## gaseous MeNO2⁻, doublet, anion of: nitromethane
ωB97X-D3(BJ) results
shortest C–H bond: 1.092 Å
max. C-H bond distance: 1.103 Å
C–N distance: 1.458 Å
distance between bonded nitrogen and oxygen atoms: 1.299 Å

## interstitial H in a-InGaZnO4 cooled at a rate of 3 K ps⁻¹, 168-atom cell, configuration 2
r²SCAN + transition-state theory results
remark: a learned potential made the glass; the activation energy is too high, to judge by measurements
log₁₀ Dq (cm² s⁻¹), q = +1, at 100 °C: -18.0
log₁₀ Dq (cm² s⁻¹), q = +1, at 200 °C: -14.4
log₁₀ Dq (cm² s⁻¹), q = +1, at 300 °C: -12.0
log₁₀ Dq (cm² s⁻¹), q = +1, at 400 °C: -10.4